r²SCAN gives a neutral vacant Co site in tetragonal AlCo2SbTa2 (space group No. 122) (relative to the pure elements, supercell of 24 atoms) a formation energy of 3.36 eV.

GGA-PBEsol predicts that a neutral Cd vacancy (site 1 of 4) in Cd2ZnSSe2 (space group Pm) (48-atom cell, from the pure elements) (remark: doubtful) has a formation energy of 3.12 eV.

MACE-MPA-0 (machine-learned potential) predicts that neutral Xe at an interstitial site in monoclinic AsCuNaRb (space group No. 11) (relative to the pure elements, supercell of 32 atoms) (remark: doubtful: it relaxed to a cell whose proportions differ from the given one's by over 8%) has a formation energy of -0.15 eV.

r²SCAN gives a neutral Na interstitial in NaN3 (space group R-3m) (32-atom cell, N-rich) a formation energy of 2.25 eV.

PET-OMat-S (machine-learned potential) predicts that neutral H at an interstitial site in hexagonal CaCuSb (space group No. 194) (relative to the pure elements, supercell of 24 atoms) has a formation energy of 0.26 eV.

SevenNet-l3i5 (machine-learned potential) predicts that a neutral P self-interstitial in tetragonal LaMnP2Ru (space group No. 119) (relative to the pure elements, supercell of 25 atoms) has a formation energy of 1.19 eV.

r²SCAN predicts that a neutral Bi antisite on the Cu site in orthorhombic AgBiCuO4 (space group No. 74) (relative to the pure elements, supercell of 28 atoms) has a formation energy of -0.19 eV.

GGA-PBEsol predicts that a neutral Ga antisite on the Cu site (next to 3 Ca, 3 Cu and 4 Ga) in triclinic Ca3Cu8Ga3 (space group No. 2) (relative to the pure elements, supercell of 28 atoms) has a formation energy of -0.22 eV.

PET-OMat-S (machine-learned potential) gives a neutral vacant Al site (7-fold site) in monoclinic Al7Cu2LaY2 (space group No. 12) (relative to the pure elements, supercell of 36 atoms) a formation energy of 1.87 eV.

HSE gives neutral B at an interstitial site in cubic MgNi4Zn (space group No. 216) (relative to the pure elements, supercell of 24 atoms) (remark: doubtful: it includes the strain energy of another functional's geometry) a formation energy of 0.40 eV.

r²SCAN gives a neutral vacant Zn site in hexagonal MgO2Zn (space group No. 186) (relative to the pure elements, supercell of 32 atoms) a formation energy of 6.27 eV.

GGA-PBEsol gives a neutral vacant O site (site 2 of 5) in trigonal AsBO5Pb (space group No. 144) (relative to the pure elements, supercell of 24 atoms) a formation energy of 2.47 eV.

HSE predicts that neutral C at an interstitial site in cubic In2La6NO (space group No. 225) (relative to the pure elements, supercell of 40 atoms) (remark: doubtful: it includes the strain energy of another functional's geometry) has a formation energy of 1.11 eV.

GGA-PBEsol predicts that a neutral vacant W site (next to 5 V and 9 W) in tetragonal V3W5 (space group No. 123) (32-atom host supercell, V-rich regime) has a formation energy of 4.04 eV.

r²SCAN+D3(BJ) predicts that a neutral vacant Zn site (site 2 of 2) in trigonal HgMgS3Zn (space group No. 156) (relative to the pure elements, supercell of 48 atoms) has a formation energy of 4.27 eV.

LAK gives a neutral vacant Pt site in tetragonal CaP2Pt4 (space group No. 136) (relative to the pure elements, supercell of 28 atoms) (remark: doubtful: it includes the strain energy of another functional's geometry) a formation energy of 0.09 eV.

BEEF-vdW predicts that a neutral vacant As site (5-fold site) in tetragonal As3GaIr4La2 (space group No. 115) (relative to the pure elements, supercell of 30 atoms) (remark: doubtful: it includes the strain energy of another functional's geometry) has a formation energy of 2.51 eV.

r²SCAN+D4 predicts that neutral H at an interstitial site in rhombohedral Cd5HgSSe5 (space group No. 146) (relative to the pure elements, supercell of 24 atoms) (remark: doubtful: it includes the strain energy of another functional's geometry) has a formation energy of 1.55 eV.

r²SCAN predicts that a neutral Al antisite on the Cu site in tetragonal AlCu2Te4Zn (space group No. 121) (relative to the pure elements, supercell of 32 atoms) has a formation energy of -1.34 eV.

r²SCAN predicts that a neutral O self-interstitial in triclinic AlGaIn2O6 (space group No. 1) (relative to the pure elements, supercell of 30 atoms) has a formation energy of 1.40 eV.

BEEF-vdW predicts that a neutral W vacancy (next to 6 Te) in W2V2S5Te3 (space group P3m1) (36-atom cell, from the pure elements) (remark: doubtful: it includes the strain energy of another functional's geometry) has a formation energy of 2.12 eV.

SevenNet-l3i5 (machine-learned potential) gives a neutral N vacancy (next to 4 Al) in GaAl2N3 (space group P31m) (36-atom cell, from the pure elements) a formation energy of 6.47 eV.

r²SCAN predicts that a neutral vacant Te site in tetragonal SrTe2 (space group No. 140) (48-atom host supercell, Te-rich regime) has a formation energy of 0.99 eV.

r²SCAN gives a neutral vacant Hf site in cubic HfV4Zr (space group No. 216) (relative to the pure elements, supercell of 24 atoms) a formation energy of 2.85 eV.